Compound  Case  Theory  Bader charge of the reacting Cu atom at the transition state [e]  Bader charge of the reacting O atom at the transition state [e]  Bader charge of the reacting Hf atom at the transition state [e]  Bader charge of the reacting N atom at the transition state [e]
Cu(111) (clean surface)  reaction [C5HF6O2]* + HfCp(NMe2)3 → NMe2* + [C5HF6O2]Hf(C5H5)(NMe2)2* (HfCp(NMe2)3 = (cyclopentadienyl)tris(dimethylamido)hafnium) at a full inhibitor layer of hexafluoroacetylacetone (enol) (bound by Hhfac → C5HO2F6* + ½ H2; 2.7 per nm²), less one molecule per cell,, 1.48 nm² cell  r2SCAN+rVV10  0.21  -1.19  2.40  -1.11